Simulation summary

compound, system, method, remark, energy relative to 3 perovskite CaTiO3 + 1 rock-salt CaO [meV per formula unit]
Ruddlesden-Popper-type Ca4Ti3O10, at zero stress, GGA-PBEsol, not checked against measurements; the Ruddlesden-Popper cell can't hold tilts that may lower it, 96.8